{"compound": "Fe4 Ru1 Zr5", "space_group": "P4/mmm, tetragonal", "system": "(101) surface plane, 12.4 Å thick", "method": "HSE", "remark": "doubtful", "vacuum work function [eV]": 3.7}